Simulation summary

## NbW2Mo4 (C2/m), at 8 GPa
LDA results
calculated band gap: 0.00 eV

## MgCd2Zn4Te7 (R3m)
PET-OMat-S+D3(BJ) (machine-learned potential) results
bulk modulus: 43 GPa

## IrZn2Cu4 (R3m)
PBEsol results
density of states within about 0.2 eV of the Fermi level: 0.435 states/eV per atom

## FeCo4Pt (P6/mmm)
PBEsol results
energy of formation: 0.00 eV/atom

## Ti2Ni2SiGe (P21/m), external pressure of 12 GPa
r2SCAN results
lattice constant a: 6.045 Å
lattice constant b: 3.605 Å
lattice constant c: 6.918 Å
density: 6.913 g/cm³
mean distance to the nearest neighbour: 2.359 Å
shortest distance from Ni to its first shell of neighbours: 2.244 Å

## β-O (R-3m)
r2SCAN results
largest spin moment on one atom: 0.654 μB

## SrCu2S2 (I4/mmm)
r2SCAN results
energy of formation: -1.08 eV/atom

## rhombohedral ScCuO2, (11-20) biaxial strain, ε = +1.5%
HSE06 results
strain normal to the (11-20) plane: -1.032 %